Computed values

1. the reaction Al(CH3)* + H* → Al* + CH4* on Al/Ir-terminated IrAl(110): harmonic transition-state theory on r2SCAN+rVV10//rev-vdW-DF2 (remark: the same calculation in rev-vdW-DF2 missed its lab check on barriers) log10 of the forward rate constant in s⁻¹ at 200 °C, per site at unit coverages -9.6, log10 of the forward rate constant in s⁻¹ at 300 °C, per site at unit coverages -5.8, log10 of the forward rate constant in s⁻¹ at 400 °C, per site at unit coverages -3.2, log10 of the reverse rate coefficient in s⁻¹ per surface site at 300 °C, for unit coverages of the reacting species 3.7